Calculated properties

We ran optB88-vdW on ordered Cd0.5Hg0.5S (No. 122) (ε_biax = +1.5% in the (100) plane) and found that its calculated VBM–CBM gap is 0.2 eV.